{"compound": "hexagonal NaRbO2", "space_group": "P63/mmc", "method": "r2SCAN", "volume per atom [Å^3/atom]": 16.7}
{"compound": "half-Heusler lanthanum platinum bismuthide", "method": "PBE", "formation energy [eV per atom]": -1.04}
{"compound": "AlGa3Sb4 strained by +0% and capped with AlIn3As4, anion layer first", "method": "PBE", "remark": "positive if it keeps its carrier in the second material", "valence band discontinuity [eV]": 0.471, "ΔE_c [eV]": -0.644}
{"compound": "monoclinic ThNa2Te3", "space_group": "C2/m", "method": "r2SCAN+rVV10", "net spin moment [μB/atom]": 0.00}
{"compound": "trigonal cesium hexafluoroplatinate(IV)", "space_group": "P-3m1", "method": "PBE0", "net spin moment [μB/atom]": 0.00}
{"compound": "CaCl2-type platinum dioxide", "method": "r2SCAN", "theoretical E_g^dir [eV]": 1.09}
{"compound": "Sr2GaTaO6", "space_group": "I4/m", "method": "r2SCAN", "theoretical E_g^dir [eV]": 4.61}
{"compound": "monoclinic Al2Tc2GeSi", "space_group": "C2", "system": "H_i defect", "method": "r2SCAN", "binding energy of a single interstitial H atom [eV]": -1.45, "V(host + one H atom) − V(host) [Å3]": 3.9, "H-induced change in net cell magnetic moment (one atom added) [Bohr magnetons]": 0.00}
{"compound": "tetragonal Pd2TbP2", "space_group": "I4/mmm", "method": "r2SCAN", "formation energy [eV per atom]": -1.03}
{"compound": "PdS6Cl2", "space_group": "P21/c", "method": "an optimally tuned hybrid (PBE-based)", "optimally tuned α_SR [%]": 38.2, "Wannier spread Ω of the orbital used for tuning [Å²]": 1.43}
{"compound": "orthorhombic Al2NaF7", "space_group": "Imma", "system": "ion: Na, by: vacancy", "method": "the learned potential PET-MAD (on structures that it relaxed and DFT didn't)", "vacancy-mediated Na migration barrier (MLIP) [eV]": 0.29, "activation energy for sodium migration in all three dimensions by the vacancy mechanism, from a machine-learned interatomic potential [eV]": 0.91}
{"compound": "orthorhombic HfMgLuN3", "space_group": "Imm2", "method": "r2SCAN", "shear elastic modulus [GPa]": 142, "Young's modulus of elasticity [GPa]": 342}
{"compound": "Al2O3: α-Al2O3 with 1 F and 2 O added, in charge state −1, structure 5428b5", "method": "PBEsol", "E − E_initial [eV]": -0.14}
{"compound": "orthorhombic Sn3CuOs2Nb3", "space_group": "Imm2", "method": "HSE06", "theoretical E_g^dir [eV]": 1.20}
{"compound": "type-B NiSi2 on silicon doped at 2.5 × 10²⁰ cm⁻³ with phosphorus occupying 1/3 of the sites in plane 0", "method": "LDA", "n-type Schottky barrier height [eV]": 0.262, "work of separation [J/m^2]": 2.73, "depth of the Fermi level in the slab's own bands [eV]": 0.00, "decimal logarithm of the specific contact resistivity ρ_c on the p-doped semiconductor [Ω cm²]": -8.86}
{"compound": "rhombohedral Al3Ni4Si5 (0001) surface", "space_group": "R3m", "method": "r2SCAN", "dissociative adsorption barrier of gas-phase H2 (r2SCAN) [eV]": 0.14, "r²SCAN transition state energy for dissociative chemisorption of H2 [eV]": 0.14, "adsorption energy ΔE_ads of H2 dissociated into neighboring fragments, calculated with r2SCAN [eV]": -0.82}